First-principles data

PBEsol + defect scattering theory gives TiSi (titanium monosilicide) (space group Pnma) (remark: not checked against measurements; this defect holds the excess only above a site fraction of about 6e-11 at 400 °C; only the initial slope, as a whole at.% may add far less; it's magnetic in only some functionals) a residual resistivity per at.% excess Ti in the dilute limit, with Ti_Si antisite defects of 155 micro-ohm cm.

r2SCAN + defect scattering theory predicts that TiSi2 (titanium disilicide) (space group Fddd) (a shortest, b intermediate, c longest) (remark: not checked against measurements) has a residual resistivity per at.% excess Ti in the dilute limit, with Ti_Si antisite defects of 26.7 micro-ohm cm and a residual resistivity per at.% excess Si in the dilute limit, with Si_Ti antisite defects of 22.5 micro-ohm cm.